Computed values

Calculations on the (11-20) surface of La2RhSe (R-3m) (4.1 Å film) with DFT-PBEsol yield a work function of 2.94 eV.

With DFT-PBEsol, we obtain for IrRhAl2(110) (Fm-3m) (10.5 Å thick film) a work function of 5.06 eV.

With DFT-PBEsol, we obtain for CrCo2(010) (Cmcm) (12.8 Å thick film) a work function of 5.17 eV.

Calculations on La2PdZn(010) (P2_1/m) (9.2 Å thick film) with hybrid DFT (HSE06) yield a work function of 3.04 eV.

With DFT-PBEsol, we obtain for the (11-20) surface of V2CSn MAX phase (P63/mmc) (4.6 Å film) a work function of 3.98 eV.

With r2SCAN+SOC, we obtain for V3Ru(001) (Cmcm) (10.4 Å thick film) a work function of 4.67 eV.

With hybrid DFT (HSE06), we obtain for the (100) surface of In3SbTe2 (Immm) (6.5 Å film) a work function of 4.36 eV.

Calculations on ordered Mn2Ga0.5Al2.5(100) (C2/m) (17.7 Å thick film) with DFT (r2SCAN) yield a work function of 4.56 eV.

With DFT-PBEsol, we obtain for the (11-20) surface of V2ZnN (R-3m) (5.7 Å film) a work function of 3.78 eV.

With TM, we obtain for Cs2Ni3Te4(110) (Fmmm) (11.4 Å thick film) a work function of 3.13 eV.

Calculations on Ti3Pt2NiGe3(11-20) (P3m1) (6.2 Å thick film) with DFT-PBEsol yield a work function of 4.34 eV.

Calculations on BaZnIn4(110) (Cmcm) (4.5 Å thick film) with DFT (r2SCAN) yield a work function of 3.35 eV.

Calculations on the (110) surface of Zr2MnRh (P4/mmm) (9.0 Å film) with hybrid DFT (HSE06) (remark: doubtful) yield a work function of 3.93 eV.

Calculations on the (001) surface of AgZn4 (Immm) (13.6 Å film) with DFT (r2SCAN) yield a work function of 4.13 eV.

Calculations on Ag3Al(11-20) (R-3m) (7.2 Å thick film) with DFT (LDA) yield a work function of 4.64 eV.

With r2SCAN+SOC, we obtain for Ta5Mo3(010) (C2/m) (6.4 Å thick film) a work function of 3.93 eV.

With SG4, we obtain for Sc5GeTe5(100) (C2/m) (12.1 Å thick film) a work function of 3.94 eV.

Calculations on a (100)-oriented film of Pd8SbTe2 (≈7-Å-thick layer with the outermost Te substituted by S, indices in the ordered crystal's lattice basis) with optB86b-vdW yield a work function of 4.97 eV.

With rev-vdW-DF2, we obtain for AuSn3Sb(010) (P2_1/c) (6.7 Å thick film) a work function of 4.41 eV.

With HSE03, we obtain for a (10-10)-oriented film of MgIn2As2 (≈10-Å-thick layer with the outermost In substituted by Al, indices in the ordered crystal's lattice basis) a work function of 4.84 eV.

With DFT (LDA), we obtain for Zr4ZnGaC2(11-20) (P-6m2) (8.2 Å thick film) a work function of 3.20 eV.

Calculations on ZrCu2In(110) (Fm-3m) (9.0 Å thick film) with vdW-DF-cx yield a work function of 4.24 eV.

With DFT-PBEsol, we obtain for NbAu2(11-20) (P6/mmm) (11.6 Å thick film) a work function of 5.19 eV.

With DFT-PBEsol, we obtain for the (101) surface of WMo6 (I4/mmm) (9.3 Å film) a work function of 3.91 eV.